surface reaction Ni(PF3)2_ads → Ni(PF3)_ads + PF3_ads at the Al/Ni-terminated (110) surface of NiAl; harmonic transition-state theory on rev-vdW-DF2 (remark: this method missed its lab check on barriers); log10(kf/s⁻¹) at 200 °C 6.8; log10(kf/s⁻¹) at 300 °C 7.8; log10(kf/s⁻¹) at 400 °C 8.5; 300 °C reverse rate constant per site at unit coverages, log10(k/s⁻¹) 10.5
gas-phase reaction GaCl2(StBu) → GaCl2(SH) + Me2C=CH2; transition-state theory on ωB97M(2)//PBE0-D3(BJ) (remark: not checked against measurements); log10[k∞(200 °C)/s⁻¹] -8.6; log10[k∞(300 °C)/s⁻¹] -4.6; log10[k∞(400 °C)/s⁻¹] -1.7
amorphous InGaZnO4 (cooled at 270 K/ps), O atom (neighbours Zn at 1.93 Å (which has 4 O), Zn at 2.05 Å (4 O), In at 2.18 Å (6 O), In at 2.39 Å (6 O); 2.59 Å from the defect) at an O vacancy (charge 0; the missing O was bonded to 1 In, 1 Ga and 2 Zn; nearest metals Ga at 1.5 Å, Zn at 1.8 Å, In at 2.3 Å, Zn at 2.6 Å and Ga at 3.4 Å); HSE06 on r²SCAN geometries (remark: such values missed their lab check; a learned potential made the glass; the structure isn't a minimum in HSE06; includes a lasting rearrangement of the glass; the sign means little, as η is near 1); nuclear quadrupole coupling constant C_Q of ¹⁷O -1.53 MHz; quadrupolar asymmetry parameter ηQ 0.81
shorted FeCAP made of (001)-oriented Pca21 Hf0.5Zr0.5O2 and Al(111) electrodes, tFE = 8 cation layers, ordered cations, fcc-Al strained to the FE lattice, abrupt monodomain model, P vs. cubic fluorite, layer 1 at the interface P points away from; r²SCAN+rVV10 (remark: not checked against measurements; the electrode is strained by up to 6.9%); out-of-plane polar cation–anion displacement in cation layer 2 0.29 Å; out-of-plane polar cation–anion displacement in cation layer 3 0.30 Å; out-of-plane polar cation–anion displacement in cation layer 4 0.30 Å; out-of-plane polar cation–anion displacement in cation layer 5 0.30 Å; out-of-plane polar cation–anion displacement in cation layer 6 0.31 Å; out-of-plane polar cation–anion displacement in cation layer 7 0.31 Å
gaseous TiCl4, name: titanium tetrachloride; CCSD(T)//ωB97X-D3(BJ) (remark: not checked against measurements; a large triples correction); E(neutral) − E(anion) with both at the neutral equilibrium geometry 2.20 eV; EA_ad 2.73 eV; negative-ion vertical detachment energy 3.16 eV
free pair of neutral carbon and lutetium atoms, Φ = V/VC, with VC the bare-nucleus Coulomb repulsion, lowest electronic state found; scalar-relativistic r²SCAN (remark: not checked against measurements); screening function at an interatomic distance of 0.2 Å 0.224; screening function at an interatomic distance of 0.25 Å 0.170; screening function at an interatomic distance of 0.3 Å 0.132; screening function at an interatomic distance of 0.35 Å 0.104; screening function at an interatomic distance of 0.4 Å 0.0823; screening function at an interatomic distance of 0.45 Å 0.0655
free pair of neutral phosphorus and cobalt atoms, lowest state found, impact parameter b = 0, vs. Ecm; scalar-relativistic LDA (remark: not checked against measurements); internuclear separation at closest approach for E = 1 eV 1.452 Å; internuclear separation at closest approach for E = 3 eV 1.398 Å; internuclear separation at closest approach for E = 10 eV 1.274 Å; internuclear separation at closest approach for E = 30 eV 1.094 Å; internuclear separation at closest approach for E = 100 eV 0.870 Å; internuclear separation at closest approach for E = 300 eV 0.677 Å
homogeneous gas reaction GeH4 + SiCl2 → GeH3SiHCl2 (bond insertion); transition-state theory with Eckart tunneling on PBE0-D3(BJ)//ωB97X-D3(BJ) (remark: the same calculation in ωB97M-V missed its lab check on rates; may be far slower at low pressure); log₁₀ of the second-order rate constant (cm³ molecule⁻¹ s⁻¹) in the infinite-pressure limit at 100 °C -22.1; log₁₀ of the second-order rate constant (cm³ molecule⁻¹ s⁻¹) in the infinite-pressure limit at 200 °C -20.2; log₁₀ of the second-order rate constant (cm³ molecule⁻¹ s⁻¹) in the infinite-pressure limit at 300 °C -18.8; log₁₀ of the second-order rate constant (cm³ molecule⁻¹ s⁻¹) in the infinite-pressure limit at 400 °C -17.9
gas-phase reaction Hf(NMe2)3(OiPr) → HfH(NMe2)3 + Me2CO; CCSD(T)//PBE0-D3(BJ) (remark: not checked against measurements); ΔH(298 K) of reaction 227.2 kJ mol⁻¹
aqueous conversion of [MoO2(C6H5O2)2] (distorted octahedral, singlet, ligand bound by 2 phenolic O and 2 phenolic OH, protonated at coordinated phenolic O ×2) to [MoO(C6H4O2)(C6H5O2)(OH)] (octahedral, singlet, ligand bound by 3 phenolic O and 1 phenolic OH, protonated at coordinated phenolic O), balanced by liquid water; ligand, in any protonation state: catecholate; LC-ωPBE-D3(BJ)/SMD//B3LYP-D4 with no outer waters (remark: not checked against measurements); Gibbs energy change under standard-state conditions at 25 °C 11.3 kJ mol⁻¹
an isolated pair of neutral K and Hf atoms, lowest electronic state found, relative to the separate atoms; scalar-relativistic MP2 (remark: not checked against measurements); interatomic potential at 0.45 Å 2536.8 eV; interatomic potential at 0.5 Å 1809.5 eV; interatomic potential at 0.6 Å 989.5 eV; interatomic potential at 0.7 Å 582.8 eV; interatomic potential at 0.8 Å 353.8 eV; interatomic potential at 0.9 Å 219.3 eV
the reaction CCC* → C2* + C* on Al/Ir-terminated IrAl(110); optB88-vdW//rev-vdW-DF2 (remark: the same calculation in rev-vdW-DF2 missed its lab check); activation energy from the adsorbed reactant 1.37 eV
gas-phase reaction InH3 → InH + H2; r²SCAN-D4//PBE0-D3(BJ) (remark: not checked against measurements); ΔH‡_298K for a single step 202.6 kJ mol⁻¹
gas-phase reaction Al(C2H5)Cl2 → AlHCl2 + C2H4; RPBE//PBE0-D3(BJ) (remark: the same calculation in ωB97M-V missed its lab check); enthalpy change for the reaction at 298 K 107.8 kJ mol⁻¹
Ag cluster with 2 atoms on Cu(100), putative global minimum, unreacted with the surface; r²SCAN+rVV10 (remark: this method missed its lab check); energy gain per atom on clustering of isolated adatoms (positive if clustering is favourable) 0.11 eV; adatom detachment energy (one atom, final state an isolated adatom) 0.23 eV; energy per atom relative to the bulk metal 0.22 eV; energy released per atom on forming the adsorbed cluster from free gas-phase atoms (positive if exothermic) 2.95 eV
the aqueous oxidation of the Ge-Ge bond of Ge(GeH3)2(OH)-GeH3 (a cluster model of germanium) by peracetic acid, 3 further explicit waters, etchant at 1 mol/L, one-step oxidation; PBE0-D3(BJ)/SMD//B3LYP-D4 (remark: this method missed its lab check; B3LYP-D4 and ωB97M-V disagree, so the saddle may be misplaced; ωB97M-V's barriers for Ge and SiGe are far above those from measured etch rates); activation free energy at 25 °C (largest rise from the reactants or any earlier minimum) 113.4 kJ mol⁻¹; per-bond log10 TST rate (rate in s⁻¹) for 1 M etchant at T = 25 °C -7.1